orthorhombic perovskite SrMoO3 in #74 by PBEsol -> density of states within about 0.4 eV of the Fermi level 0.364 states/eV per atom
orthorhombic LaY2Zn6Al6 in #69 by r²SCAN -> density of states within about 0.4 eV of the Fermi level 0.276 states/eV per atom, shear modulus (Hill average) 53.54 GPa, Young's modulus (Hill average) 133.1 GPa, Poisson's ratio (Hill average) 0.243, longitudinal speed of sound in a polycrystal 5.526 km/s, transverse speed of sound in a polycrystal 3.221 km/s
cubic MnPdNi4 in #216, up-up-down-down magnetic structure by HSE06 -> density of states within about 0.4 eV of the Fermi level 0.351 states/eV per atom, largest spin moment on one atom 4.277 μB
rhombohedral Ga4Al2N3AsP2 in #146 by HSE06 -> density of states within about 0.4 eV of the Fermi level 0.047 states/eV per atom
tetragonal CoPt2Pd5 in #139, spin-unpolarized by r²SCAN -> density of states within about 0.4 eV of the Fermi level 1.785 states/eV per atom
Ta2TiSi3C6 in P3m1, +1% biaxial strain in the (11-20) plane by HLE17 (remark: doubtful: the average over energy may be far from the value at the Fermi level itself, and can even change the other way) -> density of states within about 0.4 eV of the Fermi level 0.333 states/eV per atom
cubic Ni3In in #221, spin-unpolarized by WC -> density of states within about 0.4 eV of the Fermi level 1.339 states/eV per atom
trigonal Mo2Re2S7Se in #156, P = 2 GPa by optB88-vdW -> density of states within about 0.4 eV of the Fermi level 0.497 states/eV per atom
MnPd2Pt9 in P4/mmm by r²SCAN -> density of states within about 0.4 eV of the Fermi level 1.151 states/eV per atom, spin polarisation near the Fermi level 9.10 %, shear modulus (Hill average) 71.31 GPa, Young's modulus (Hill average) 194.8 GPa, elastic constant C11 304.9 GPa, elastic constant C12 215.9 GPa
Cr2TiNbN4 in P2/m, spins up-up-down by r²SCAN -> density of states within about 0.4 eV of the Fermi level 0.436 states/eV per atom, spin polarisation near the Fermi level -5.20 %, largest spin moment on one atom 2.574 μB, energy relative to the parallel start 68.25 meV per Cr atom
Y2Zn17 in R-3m, +1.2% biaxial strain in the (0001) plane by r²SCAN -> density of states within about 0.4 eV of the Fermi level 0.228 states/eV per atom, energy relative to the unstrained cell 2.634 meV/atom, mean in-plane stress, positive in tension 2.474 GPa
tetragonal LiSmS2 in #123 by PBEsol -> density of states within about 0.4 eV of the Fermi level 1.980 states/eV per atom, spin polarisation near the Fermi level 98.02 %, largest spin moment on one atom 5.204 μB, energy relative to the R-3m order 59.26 meV/atom
monoclinic FeCoB2 in #11, P21/m-type order, 40% pairs of dissimilar atoms by HSE06 -> density of states within about 0.4 eV of the Fermi level 0.206 states/eV per atom, spin polarisation near the Fermi level -13.84 %, largest spin moment on one atom 2.159 μB
monoclinic MgY2Ag in #11 by PBEsol -> density of states within about 0.4 eV of the Fermi level 0.887 states/eV per atom, energy relative to the P4mm order 9.472 meV/atom
trigonal Sr3RuFe2O9 in #164, +0.5% equibiaxial strain in (11-20) by r²SCAN -> density of states within about 0.4 eV of the Fermi level 0.185 states/eV per atom, spin polarisation near the Fermi level 12.91 %, largest spin moment on one atom 3.626 μB, energy relative to the unstrained cell 0.377 meV/atom, mean in-plane stress, positive in tension 1.447 GPa
trigonal RhSn4 in #152, P = 1.5 GPa by HISS -> density of states within about 0.4 eV of the Fermi level 0.227 states/eV per atom
VMo2TaS8 in P3m1 by r²SCAN -> density of states within about 0.4 eV of the Fermi level 0.198 states/eV per atom, spin polarisation near the Fermi level -29.22 %, largest spin moment on one atom 1.039 μB
trigonal PdNi6Co3Sn2 in #164 by PBEsol+SOC -> density of states within about 0.4 eV of the Fermi level 1.378 states/eV per atom, largest spin moment on one atom 1.735 μB, largest orbital moment on one atom, in size 0.130 μB
tetragonal WCr2PtC in #123 by rMGGAC -> density of states within about 0.4 eV of the Fermi level 0.612 states/eV per atom, largest spin moment on one atom 2.296 μB
monoclinic NbCr2MnO8 in #8 by r²SCAN -> density of states within about 0.4 eV of the Fermi level 0.173 states/eV per atom, spin polarisation near the Fermi level 99.99 %, largest spin moment on one atom 2.750 μB
La4Zn3 in R-3 by r²SCAN+SOC -> density of states within about 0.4 eV of the Fermi level 1.065 states/eV per atom
MnFe2Si in P4/mmm, spins up-up-down by TASK -> density of states within about 0.4 eV of the Fermi level 0.560 states/eV per atom, spin polarisation near the Fermi level 12.45 %, largest spin moment on one atom 3.379 μB
tetragonal Fe14CoNi in #139, +2% equibiaxial strain in (001) by WC -> density of states within about 0.4 eV of the Fermi level 0.964 states/eV per atom, spin polarisation near the Fermi level 7.51 %, largest spin moment on one atom 2.451 μB
orthorhombic Co3PdPt2 in #38, spin-unpolarized by PBEsol -> density of states within about 0.4 eV of the Fermi level 2.366 states/eV per atom
tetragonal Ba4Zn6TlCdSn8 in #121 by HSE06 -> density of states within about 0.4 eV of the Fermi level 0.244 states/eV per atom
cubic Ir2ZnAl in #221 by LDA (remark: doubtful) -> density of states within about 0.4 eV of the Fermi level 0.278 states/eV per atom
orthorhombic MnSi6 in #63, at the lattice parameters of MnAl6 by optB86b-vdW -> density of states within about 0.4 eV of the Fermi level 0.604 states/eV per atom, spin polarisation near the Fermi level 0.63 %, largest spin moment on one atom 1.349 μB
Ta5WCo6 in Immm, on the lattice of Ta5WMo6 by r²SCAN -> density of states within about 0.4 eV of the Fermi level 0.508 states/eV per atom, spin polarisation near the Fermi level 43.40 %, shear modulus (Hill average) 69.18 GPa, Young's modulus (Hill average) 173.3 GPa, largest spin moment on one atom 1.846 μB, Poisson's ratio (Hill average) 0.253
orthorhombic V3Mo13 in #38 by mBEEF -> density of states within about 0.4 eV of the Fermi level 0.548 states/eV per atom
monoclinic SbTeSe4 in #15 by HSE06+D3(BJ) -> density of states within about 0.4 eV of the Fermi level 0.313 states/eV per atom
rhombohedral RuCo2Ni2Si10 in #160, -3.6% equibiaxial strain in (0001) by PBEsol -> density of states within about 0.4 eV of the Fermi level 0.265 states/eV per atom, energy relative to the unstrained cell 36.70 meV/atom, mean in-plane stress, positive in tension -11.79 GPa
trigonal W5SiN6 in #156 by TASK -> density of states within about 0.4 eV of the Fermi level 0.460 states/eV per atom